Computed values

Within ωB97X-D3(BJ), the TS of the ligand exchange GeH4(g) + SiCl4(g) → GeH3Cl(g) + SiHCl3(g) (singlet path) is found to have a Ge-H distance (breaking bond) of 1.80 Å, a Ge-H Mayer bond order (breaking bond) of 0.37, a Si-Cl distance (breaking bond) of 2.21 Å, a Si-Cl Mayer bond order (breaking bond) of 0.81, a Ge-Cl distance (forming bond) of 2.46 Å and a Ge-Cl Mayer bond order (forming bond) of 0.47.